DFT results

With r2SCAN molecular dynamics, we obtain for the recoil ejection of Cl from the surface of reconstructed bare m-HfO2 (001), with O swapped for 2 Cl at 2.8 nm⁻² (kick along the outward normal to the Cl atom, which has 3 Cl-Hf bonds to the surface and lies 2.26 Å below the highest atom, 1.06 nm² cell at 0 K, one trajectory after a recoil of 7.568 eV) a maximum restoring force on the Cl atom of 2.33 eV/Å, a vertical rise Δz of Cl at maximum force of 1.43 angstrom, a θ_exit (from the surface normal, as the Cl comes clear) of 12 deg, a kinetic energy of Cl parallel to the surface at the moment of escape of 0.07 eV, a lattice kinetic energy as the departing Cl atom clears the slab of 0.57 eV and a maximum slab-atom displacement d_max as the Cl clears the surface of 1.05 angstrom.
With r2SCAN molecular dynamics, we obtain for the recoil ejection of Cl from the surface of initially clean W(110) with 14.2 Cl atoms added per nm² (kick along the outward normal to the Cl atom, which has 1 Cl-W bond to the surface and is outermost, 0.85 nm² cell at 0 K, one trajectory after a recoil of 4.749 eV) a maximum restoring force on the Cl atom of 2.41 eV/Å, a vertical rise Δz of Cl at maximum force of 0.77 angstrom, a θ_exit (from the surface normal, as the Cl comes clear) of 34 deg, a kinetic energy of Cl parallel to the surface at the moment of escape of 0.28 eV, a lattice kinetic energy as the departing Cl atom clears the slab of 0.56 eV and a maximum slab-atom displacement d_max as the Cl clears the surface of 0.54 angstrom.
Calculations on the recoil ejection of Cl from the surface of chlorine-modified germanium (100) (starting surface: clean, p(2×2) asymmetric dimers, amount added: 4.7 atoms/nm²) (kick along the outward normal to the Cl atom, which has 1 Cl-Ge bond to the surface and is outermost, 1.28 nm² cell at 0 K, one trajectory after a recoil of 4.054 eV) with r2SCAN molecular dynamics yield a maximum restoring force on the Cl atom of 2.38 eV/Å, a vertical rise Δz of Cl at maximum force of 0.58 angstrom, a θ_exit (from the surface normal, as the Cl comes clear) of 21 deg, a kinetic energy of Cl parallel to the surface at the moment of escape of 0.06 eV, a lattice kinetic energy as the departing Cl atom clears the slab of 0.18 eV and a maximum slab-atom displacement d_max as the Cl clears the surface of 0.47 angstrom.